| formula | case | method | remark | result |
|---|---|---|---|---|
| pristine cobalt (0001) substrate | Ti atom (in C6H18N3Ti; bonded to 3 N, and to 2 Co of the surface) of the adsorbed product of the step Ti(NMe2)4 → Ti(NMe2)3* + NMe2*, adsorbate coverage of 1.19 per nm² | r2SCAN+rVV10 | the product may have lower forms | shortest bond length Ti-N 1.91 Å; longest bond length Ti-N 2.03 Å; shortest bond length Ti-Co (to the surface) 2.51 Å; longest bond length Ti-Co (to the surface) 3.10 Å; height above the adsorbate-free surface's top heavy atom 2.4 Å |
| bare TiN (100) substrate | surface Ti atom (bonded to 5 N, and to C of the adsorbate; 0.1 Å above the adsorbate-free surface's top heavy atom) beside intact adsorbed CH3, adsorbate coverage of 0.86 per nm² | r2SCAN+rVV10 | - | shortest bond length Ti-N 2.12 Å; longest bond length Ti-N 2.27 Å; bond length Ti-C (to the adsorbate) 2.16 Å |